L11 silver antimony ditelluride, (0001)-oriented surface, terminated by half a plane of Ag over Te / r²SCAN+rVV10 / surface energy per unit area: 0.50 J/m²